Calculated properties

Within DFT-HSE06, C replacing N paired with O in an interstitial position in β-Si3N4 (charge 0, spin 1/2, on the N site with 3 Si at a mean 1.74 Å, about Cs symmetry, nucleus: N with 3 Si at 1.73 to 1.75 Å, 3.38 Å from the atom with the most spin, mean of 2 alike) is found to have a nitrogen-14 hyperfine interaction tensor eigenvalue closest to zero of 4.11 MHz, a ¹⁴N A-tensor eigenvalue of intermediate magnitude of 4.22 MHz, an A(¹⁴N) principal value (largest in magnitude) of 6.86 MHz and a core polarisation term of the ¹⁴N isotropic HFCC of -0.73 MHz.